First-principles data

According to PBE0-D3(BJ)/SMD//B3LYP-D4 with 12 explicit outer waters, the aqueous equilibrium [Rh(H2O)6]³⁺ + Cl⁻ ⇌ [RhCl(H2O)5]²⁺ + H2O (remark: the same calculation in ωB97M-V/SMD missed its lab check; the method's mean absolute error on like measurements is 2.2 log units) has a log10 of the complex formation constant at 25 °C of 3.6.

At the LAK on r²SCAN geometries level, an O atom (neighbours Zn at 1.93 Å (which has 4 O), Zn at 2.06 Å (4 O), Zn at 2.07 Å (4 O), In at 2.18 Å (5 O); 2.58 Å from the defect) at an O vacancy (charge +2; the missing O was bonded to 2 In and 2 Zn; nearest metals In at 2.2 Å, Zn at 2.3 Å, Zn at 2.4 Å, In at 2.5 Å and In at 3.4 Å) in amorphous In-Ga-Zn oxide (In:Ga:Zn = 4:2:3) (remark: such values missed their lab check; a learned potential made the glass) shows a NQCC C_Q for ¹⁷O of 2.87 MHz and a quadrupolar asymmetry of 0.40.

At the transition-state theory on r²SCAN+rVV10 level, the reaction O-H* + SiMe2(NMe2)2 → O-SiMe2(NMe2)* + HNMe2 (SiMe2(NMe2)2 = bis(dimethylamino)dimethylsilane) on hydroxylated m-ZrO2(-111) with 4.5 × 10¹⁴ bridging OH/cm² (1.33 nm² supercell, gas pressure 10 Pa) (remark: this method missed its lab check on sticking probabilities; includes a rearrangement of the surface) shows a log10 of the net rate per site in s⁻¹ at 150 °C, for this reaction in the absence of competing ones of 1.1, a log10 of the net rate per site in s⁻¹ at 250 °C, for this reaction in the absence of competing ones of 0.7, a log10 of the net rate per site in s⁻¹ at 350 °C, for this reaction in the absence of competing ones of 0.1 and a log10 of the net rate per site in s⁻¹ at 450 °C, for this reaction in the absence of competing ones of -0.4.

At the ωB97M-V//ωB97X-D3(BJ) level, gaseous PbF3 (name: lead trifluoride) shows a F 2p character of the added electron's orbital in the geometry-optimised anion of 52 %, a Pb 6s character of the added electron's orbital in the geometry-optimised anion of 32 %, a Pb 6p character of the added electron's orbital in the geometry-optimised anion of 13 % and an RMS radius of the excess-electron orbital in the relaxed anion of 2.0 angstrom.

According to r²SCAN-D4//ωB97X-D3(BJ), gaseous ZnEt(NHMe) (name: ethyl(methylamido)zinc) (remark: not checked against measurements; the ion is at best metastable) has an adiabatic EA of -0.26 eV and a VDE (anion) of 0.53 eV.

At the HSE06 on r²SCAN geometries level, an O vacancy holding one H (charge 0; as H on metal; the missing O was bonded to 2 Ga and 1 Zn; nearest metals Zn at 2.1 Å, In at 2.1 Å, In at 2.5 Å, Ga at 3.2 Å and Ga at 3.6 Å) in amorphous multicomponent oxide with In, Ga and Zn cations in a mole ratio of 2:3:1 (remark: not checked against measurements; a learned potential made the glass; this form is never the stable one in HSE06) shows a standard deviation of the full EPR spectrum due to In, Ga and H hyperfine splittings of 626.0 mT, an rms EPR linewidth ΔB_rms (whole pattern, In, Ga and H hyperfine structure, top-contributing nucleus left out) of 13.1 mT and a participation ratio (PR) of the spin density as a fraction of a roughly 170-atom cell of 0.025.

At the rev-vdW-DF2 level, the reaction CHCHCHCHCHCHCC* → CHCHCHCC* + CHCHCH* on Cu(111) shows a r‡(C–C), breaking bond of 2.30 angstrom, a magnitude of the TS imaginary frequency with the slab atoms held fixed of 197 cm⁻¹, a net QTAIM charge on the adsorbate in the transition state of -1.52 e and a ZPVE correction to the forward barrier height of -0.09 eV.

At the HSE06-D3//r²SCAN+rVV10 level, NH3 adsorbed at the bare (1-102) face of α-Al2O3 (adsorbed without dissociation, 0.82/nm²) shows an adsorption energy (negative if bound) of -1.73 eV.